DFT results

## YHfNbO6 (space group P-31c), on the lattice of LaHfNbO6
r²SCAN results
remark: without LO-TO splitting
top optical phonon: 676 cm-1

## AlB2-type TaB2 (space group P6/mmm)
rSCAN results
density of states within about 0.4 eV of the Fermi level: 0.327 states/eV per atom

## HgAu₂SiS₄ (space group I4̄2m, #121)
HSE results
calculated band gap: 0.76 eV

## MoV (space group Pm3̄m, #221)
HSE results
volume: 14.1 Å³/atom

## Bi₃SbS₃Te₃ (space group Pm, #6)
TASK results
mean electron mass: 0.25 m_e

## LiAg4Br5 (space group I4/m)
GGA-PBEsol results
energy of formation: -0.63 eV/atom

## W₇V (space group P4/mmm, #123)
GGA-PBEsol results
calculated band gap: 0.00 eV

## AlTi₃Co₄ (space group Im3̄m, #229)
r²SCAN results
volume: 12.8 Å³/atom

## SrCu2Ga (space group R-3m)
LDA results
calculated band gap: 0.00 eV

## VZrSb (space group I4/mmm, #139)
HSEsol+SOC results
density of states within about 0.2 eV of the Fermi level: 0.383 states/eV per atom

## Na3Ba3P2Sb (space group P-62m)
TASK results
calculated band gap: 1.96 eV

## SnCrO₂ (space group P6₃/mmc, #194)
GGA-PBEsol results
calculated band gap: 0.00 eV

## LaSr₂NaS₄ (space group P2/m, #10)
MS0 results
mean electron mass: 0.54 m_e

## VLiNaKSe₄ (space group I4̄, #82)
r²SCAN results
mean electron mass: 1.29 m_e

## InRb₂SbTe₄ (space group P2/m, #10)
GGA-PBEsol results
bulk modulus: 29 GPa

## PbNiO₃ (space group R3̄, #148)
MACE-MPA-0 (machine-learned potential) results
lowest optical phonon at the zone centre (negative if imaginary): 65.44 cm⁻¹

## Cu₂LuLaO₂S₂ (space group P4mm, #99)
GGA-PBEsol results
elastic constant C13: 68.11 GPa
elastic constant C33: 125.1 GPa
elastic constant C44: 14.30 GPa
Poisson's ratio (Hill average): 0.356
longitudinal speed of sound in a polycrystal: 4.377 km/s
transverse speed of sound in a polycrystal: 2.068 km/s

## Y₂RbCsSe₄ (space group P6̄m2, #187)
HSE results
energy of formation: -1.97 eV/atom

## Ti₃S₃Se₂Te (space group R3, #146), at 0.5 gigapascals
r²SCAN results
calculated band gap: 0.00 eV

## stannite SnCoAg₂S₄, (100)-plane biaxial strain: +1.6%
HISS results
net moment: 0.00 μB/atom

## HgNa₂SiS₄ (space group I4̄2m, #121), -3% uniaxial deformation along [110]
HISS results
calculated smallest direct gap: 3.420 eV
energy relative to the unstrained cell: 4.951 meV/atom
uniaxial stress, positive in tension: -2.228 GPa

## Ag₃CoC₆As₆ (space group P3̄1m, #162)
LDA results
remark: doubtful: it relaxed to a cell whose proportions differ from the given one's by over 8%
calculated smallest direct gap: 0.587 eV

## CaSr₂SbBr₃ (space group P4/mmm, #123)
r²SCAN results
volume: 36.3 Å³/atom

## SnSiO₄ (space group I4̄, #82)
HSE results
volume: 18.4 Å³/atom

## SnNbZr (space group I4/mmm, #139)
HSE results
bulk modulus: 136 GPa

## In₄GeSb₂S (space group I4̄2m, #121)
r²SCAN results
energy of formation: -0.27 eV/atom

## TiV2S4Se2 (space group P-3m1), on the lattice of TiSn2S4Se2
rVV10+SOC results
density of states within about 0.2 eV of the Fermi level: 0.809 states/eV per atom
largest spin moment on one atom: 1.355 μB
largest orbital moment on one atom, in size: 0.033 μB

## FeC₄O₄ (space group Ibam, #72), fixed RuC₄O₄ cell
DD-RSH-CAM+SOC results
calculated band gap: 5.00 eV

## Ga3AlPSb3 (space group Cm), -1% biaxial strain in the (010) plane
GGA-PBEsol results
energy relative to the unstrained cell: 2.031 meV/atom
mean in-plane stress, positive in tension: -1.242 GPa

## SnPb₃Se₄ (space group R3̄m, #166), (0001)-plane biaxial strain: -3%
BEEF-vdW results
energy relative to the unstrained cell: 12.11 meV/atom
mean in-plane stress, positive in tension: -2.171 GPa

## Pb₄Sn₂SiO₈ (space group I4̄m2, #119)
r²SCAN results
remark: doubtful: the cell and its end members may not have kept one structure
energy of mixing from Sn6SiO8 and Pb6SiO8 in the F-43m structure: -13.49 meV/atom

## InCuZnMgS₄ (space group I4̄, #82), +6.75% shear deformation between [001] and [110]
TASK results
calculated band gap: 1.93 eV